HSE06 on r²SCAN geometries gives an O atom (neighbours Zn at 1.90 Å (which has 4 O), In at 2.04 Å (4 O), In at 2.15 Å (5 O); 2.36 Å from the defect) at an O vacancy holding one H (charge 0; as H on metal; the missing O was bonded to 2 In and 1 Zn; nearest metals In at 1.8 Å, In at 1.9 Å, Zn at 2.2 Å, Zn at 2.5 Å and In at 3.5 Å) in amorphous InGaZnO4 of low density (5.24 g/cm³) (remark: not checked against measurements; a learned potential made the glass; this form is never the stable one in HSE06) a ¹⁷O isotropic hyperfine coupling constant of -40.1 MHz, a ¹⁷O hyperfine principal value (smallest in magnitude) of -23.6 MHz, an intermediate-magnitude principal value of the ¹⁷O hyperfine tensor of -23.9 MHz and an oxygen-17 principal hyperfine parameter A of largest magnitude of -72.9 MHz.